Simulation summary

| Crystal | Space group | Functional | Result |
|---|---|---|---|
| monoclinic NaCa₂PuO₆ | P2₁/c | HSE06 hybrid DFT | calculated smallest direct gap 3.40 eV |
| orthorhombic Mg₃ZrAu₂ | Pmc2₁ | r2SCAN meta-GGA | D(EF) with spin-orbit interaction 0.50 per eV per atom |
| orthorhombic SrYPt₂ | Pmn2₁ | r2SCAN meta-GGA | average interband contribution to Im(ε) in the 800–2500 nm range 22 |
| monoclinic K₂Nb₃O₅Cl₇ | C2/c | HSE06 hybrid DFT | calculated smallest direct gap 3.69 eV; calculated SOC-corrected band gap 3.67 eV |
| Ca2Au4Al3 | Cmce | r2SCAN meta-GGA | spectral width of the indefinite-permittivity range 0.00 eV; average interband contribution to Im(ε) in the 800–2500 nm range 56 |
| hexagonal AgAu₆Sn | P6̄m2 | r2SCAN meta-GGA | C_abs/V of a small sphere in water (400–700 nm) 23 μm²/μm³; C_abs/V of a small sphere in water (700–1350 nm) 2.5 μm²/μm³ |
| monoclinic Hf₅Ti₂In₅ | C2/m | r2SCAN meta-GGA | Hf-5d N(EF) per eV per Hf atom 0.55; Ti-3d N(EF) per eV per Ti atom 0.90; In-5s N(EF) per eV per In atom 0.017; In-5p N(EF) per eV per In atom 0.16 |
| tetragonal Y₂HfAl₉ | P4/mmm | r2SCAN meta-GGA | EFG tensor eigenvalue Vzz for Y 1.82 ×10²¹ V/m²; EFG asymmetry (Y) 0.00; EFG tensor eigenvalue Vzz for Hf -8.29 ×10²¹ V/m²; EFG asymmetry (Hf) 0.00; unsigned quadrupole coupling constant (QCC) of Hf 676 MHz; highest Hf NQR frequency 145 MHz |